Calculated properties

- TiNbAlC (P6<sub>3</sub>mc, No. 186): PET-MAD-S 1.6 (machine-learned potential) volume 14 Å³ per atom